With r2SCAN, we obtain for HfSiC2 (R3m, rhombohedral) (+2.25% shear strain between [11-20] and [1-100]) a strain energy Es of 2.211 meV per atom and a shear stress component of 2.356 GPa.